Simulation summary

## monoclinic Y₄Bi₂TeSe in P2/m
r²SCAN+rVV10 results
Y 4d electron count per atom (filled states): 2.1
Bi 6s electron count per atom (filled states): 1.6
Bi 6s-band center vs. EF (occupied states): -11.48 eV
Bi 6p electron count per atom (filled states): 3.9
Bi 6p-band center vs. EF (occupied states): -2.88 eV
Te 5s electron count per atom (filled states): 1.6

## tetragonal Cs₂TcBr₅F in I4mm
r²SCAN+rVV10 results
F 2p electron count per atom (filled states): 5.6
fluorine 2p band centre (filled states only, valence band top at zero): -3.65 eV

## La4Rh2Ag in Cc
DFT-r2SCAN results
La 5d electron count per atom (filled states): 2.2
La 5d-band center vs. EF (occupied states): -1.86 eV
La 4f electron count per atom (filled states): 0.2
La 4f-band center vs. EF (occupied states): -1.93 eV
Rh 4d electron count per atom (filled states): 8.3
Rh 4d-band center vs. EF (occupied states): -2.55 eV

## monoclinic Nb₅V₂Mo₄ in C2/m
DFT-r2SCAN results
Nb 4d electron count per atom (filled states): 4.3
Nb 4d-band center vs. EF (occupied states): -1.91 eV
V 3d electron count per atom (filled states): 3.8
V 3d-band center vs. EF (occupied states): -1.38 eV
Mo 4d electron count per atom (filled states): 5.3
Mo 4d-band center vs. EF (occupied states): -2.15 eV

## monoclinic C₁₈H₁₄N₂ in C2/c
r²SCAN+rVV10 results
C 2p electron count per atom (filled states): 2.8
carbon 2p band centre (filled states only, valence band top at zero): -4.81 eV
H 1s electron count per atom (filled states): 0.7
hydrogen 1s band centre (filled states only, valence band top at zero): -5.82 eV
N 2p electron count per atom (filled states): 3.5
nitrogen 2p band centre (filled states only, valence band top at zero): -3.50 eV

## trigonal KScSnF₆ in P3
DFT-r2SCAN results
K 3p electron count per atom (filled states): 6.0
potassium 3p band centre (filled states only, valence band top at zero): -11.08 eV
Sc 3d electron count per atom (filled states): 1.0
scandium 3d band centre (filled states only, valence band top at zero): -4.00 eV
Sn 5s electron count per atom (filled states): 1.8
tin 5s band centre (filled states only, valence band top at zero): -2.80 eV

## tetragonal Fe₂AlGe in P4/mmm
DFT-r2SCAN results
Ge 4p electron count per atom (filled states): 2.9
Ge 4p-band center vs. EF (occupied states): -4.87 eV

## orthorhombic Ca₂AgCoN₂ in Pmmm
DFT-r2SCAN results
Ag 4d electron count per atom (filled states): 9.6
silver 4d band centre (filled states only, valence band top at zero): -4.99 eV
Co 3d electron count per atom (filled states): 7.7
cobalt 3d band centre (filled states only, valence band top at zero): -1.93 eV
N 2p electron count per atom (filled states): 4.6
nitrogen 2p band centre (filled states only, valence band top at zero): -3.28 eV

## monoclinic Pd₃SnSb in Cm
DFT-r2SCAN results
Pd 4d electron count per atom (filled states): 9.4
Pd 4d-band center vs. EF (occupied states): -3.30 eV
Sn 5s electron count per atom (filled states): 1.4
Sn 5s-band center vs. EF (occupied states): -7.99 eV
Sn 5p electron count per atom (filled states): 2.5
Sn 5p-band center vs. EF (occupied states): -3.84 eV

## tetragonal MnPd₁₄Au in P4/mmm
DFT-r2SCAN results
Mn 3d electron count per atom (filled states): 5.4
Mn 3d-band center vs. EF (occupied states): -2.80 eV
Pd 4d electron count per atom (filled states): 9.3
Pd 4d-band center vs. EF (occupied states): -2.49 eV
Au 5d electron count per atom (filled states): 9.7
Au 5d-band center vs. EF (occupied states): -4.18 eV

## monoclinic Ca₂ScIrO₆ in C2/m
DFT-r2SCAN results
Sc 3d electron count per atom (filled states): 1.3
Sc 3d-band center vs. EF (occupied states): -4.20 eV
Ir 5d electron count per atom (filled states): 6.3
Ir 5d-band center vs. EF (occupied states): -4.76 eV
O 2p electron count per atom (filled states): 5.1
O 2p-band center vs. EF (occupied states): -3.80 eV

## austinite calcium zinc arsenate hydroxide
DFT-r2SCAN results
As 4p electron count per atom (filled states): 1.2
arsenic 4p band centre (filled states only, valence band top at zero): -5.02 eV
O 2p electron count per atom (filled states): 5.1
oxygen 2p band centre (filled states only, valence band top at zero): -2.92 eV

## monoclinic Y₆GeSi₂Te₃ in C2/m
r²SCAN+rVV10 results
Si 3p electron count per atom (filled states): 3.3
Si 3p-band center vs. EF (occupied states): -1.30 eV
Te 5s electron count per atom (filled states): 1.7
Te 5s-band center vs. EF (occupied states): -11.72 eV
Te 5p electron count per atom (filled states): 4.6
Te 5p-band center vs. EF (occupied states): -3.36 eV

## C6H14ClGdN10O7 in P-1
r²SCAN+rVV10 results
Gd 5d electron count per atom (filled states): 1.1
gadolinium 5d band centre (filled states only, valence band top at zero): -4.20 eV
Gd 4f electron count per atom (filled states): 7.0
gadolinium 4f band centre (filled states only, valence band top at zero): -2.91 eV
C 2p electron count per atom (filled states): 2.2
carbon 2p band centre (filled states only, valence band top at zero): -6.10 eV

## TaIr4Al5 in P4/mmm
DFT-r2SCAN results
Ta 5d electron count per atom (filled states): 4.2
Ta 5d-band center vs. EF (occupied states): -2.53 eV
Ir 5d electron count per atom (filled states): 8.2
Ir 5d-band center vs. EF (occupied states): -4.09 eV
Al 3p electron count per atom (filled states): 2.2
Al 3p-band center vs. EF (occupied states): -5.26 eV

## monoclinic Ag₃SnCl₇ in Cm
r²SCAN+rVV10 results
Ag 4d electron count per atom (filled states): 9.9
silver 4d band centre (filled states only, valence band top at zero): -2.01 eV
Sn 5s electron count per atom (filled states): 1.1
tin 5s band centre (filled states only, valence band top at zero): -9.11 eV
Sn 5p electron count per atom (filled states): 1.8
Cl 3p electron count per atom (filled states): 5.5

## LaAg3Al2 in Cmcm
DFT-r2SCAN results
La 5d electron count per atom (filled states): 2.1
La 5d-band center vs. EF (occupied states): -2.01 eV
La 4f electron count per atom (filled states): 0.1
La 4f-band center vs. EF (occupied states): -1.72 eV
Ag 4d electron count per atom (filled states): 9.7
Ag 4d-band center vs. EF (occupied states): -5.47 eV

## Ho2Sn2O7 in Fd-3m
DFT-r2SCAN results
Ho 5d electron count per atom (filled states): 1.1
holmium 5d band centre (filled states only, valence band top at zero): -2.54 eV
Sn 5s electron count per atom (filled states): 0.6
tin 5s band centre (filled states only, valence band top at zero): -6.19 eV
Sn 5p electron count per atom (filled states): 0.9
tin 5p band centre (filled states only, valence band top at zero): -3.67 eV

## Tl2PbBr4 in Pbam
r²SCAN+rVV10 results
Tl 6s electron count per atom (filled states): 2.0
thallium 6s band centre (filled states only, valence band top at zero): -3.56 eV
Tl 6p electron count per atom (filled states): 0.8
Pb 6s electron count per atom (filled states): 2.0
lead 6s band centre (filled states only, valence band top at zero): -6.57 eV
Pb 6p electron count per atom (filled states): 1.4

## hexagonal La₄MgSi₃O₁₃ in P6₃
DFT-r2SCAN results
La 5d electron count per atom (filled states): 1.1
lanthanum 5d band centre (filled states only, valence band top at zero): -2.34 eV
La 4f electron count per atom (filled states): 0.2
lanthanum 4f band centre (filled states only, valence band top at zero): -1.35 eV
Si 3p electron count per atom (filled states): 0.8
silicon 3p band centre (filled states only, valence band top at zero): -3.69 eV

## monoclinic Ba₂ZnF₇ in C2/c
DFT-r2SCAN results
Ba 5p electron count per atom (filled states): 5.9
Ba 5p-band center vs. EF (occupied states): -8.43 eV
Zn 3d electron count per atom (filled states): 9.8
Zn 3d-band center vs. EF (occupied states): -4.20 eV
F 2p electron count per atom (filled states): 5.7
F 2p-band center vs. EF (occupied states): -1.40 eV

## rhombohedral Na₄Pa₃NbN₈ in R3̄m
DFT-r2SCAN results
N 2p electron count per atom (filled states): 4.0
nitrogen 2p band centre (filled states only, valence band top at zero): -2.18 eV

## orthorhombic MnScGaS₄ in Pnma
DFT-r2SCAN results
Mn 3d electron count per atom (filled states): 5.3
manganese 3d band centre (filled states only, valence band top at zero): -2.76 eV
Sc 3d electron count per atom (filled states): 1.5
Ga 4s electron count per atom (filled states): 0.9
gallium 4s band centre (filled states only, valence band top at zero): -8.58 eV
Ga 4p electron count per atom (filled states): 1.7

## VCo2Ni8 in C2/m
DFT-r2SCAN results
V 3d electron count per atom (filled states): 3.9
V 3d-band center vs. EF (occupied states): -2.74 eV
Co 3d electron count per atom (filled states): 7.7
Co 3d-band center vs. EF (occupied states): -2.96 eV
Ni 3d electron count per atom (filled states): 8.8
Ni 3d-band center vs. EF (occupied states): -2.34 eV